Calculated properties

Q: What does HSE06 on r2SCAN geometries give for an In atom (neighbours O at 2.11, 2.12, 2.22, 2.24 and 2.29 Å; nearest metal Zn at 3.00 Å; 4.64 Å from the defect) at an O vacancy (charge +1; the missing O was bonded to 1 In, 1 Ga and 2 Zn; nearest metals Ga at 1.9 Å, Zn at 2.0 Å, Zn at 2.3 Å, In at 2.5 Å and Zn at 3.0 Å) in amorphous InGaZnO4 (cooled at 3 K/ps) (remark: a learned potential made the glass; this form is never the stable one in HSE06)?
A: The Ns↑ − Ns↓ in the atom's PAW sphere is 0.006 electrons, the p component of the local spin magnetization in the PAW sphere is 0.004 electrons and the l = 2 spin population in the atom's PAW augmentation sphere is 0.001 electrons.